First-principles data

r2SCAN meta-GGA gives monoclinic Al2 Ba6 Ga10 O25 (C2) a computed Eg of 3.88 eV. r2SCAN+rVV10 predicts that La4Te3 (I-43d) has a computed Eg of 0.00 eV. HSE06 hybrid DFT predicts that orthorhombic Be4 O5 Sr1 (Pmn2₁) has a computed Eg of 4.97 eV. HSE06 hybrid DFT gives triclinic Cl5 Ga7 Te8 (P1) a computed Eg of 1.38 eV. HSE06 hybrid DFT gives tetragonal Cd2 O6 Os1 (P4₂/mnm) a computed Eg of 1.40 eV. HSE06 hybrid DFT gives monoclinic Al1 Cd1 Li1 Mg2 S5 (C2) a computed Eg of 4.17 eV. HSEsol predicts that monoclinic Cd16 In1 P1 Te31 Zn15 (Cm) has a computed Eg of 1.63 eV. r2SCAN meta-GGA gives triclinic Gd1 O28 Sn3 V7 W1 (P1) a computed Eg of 3.02 eV.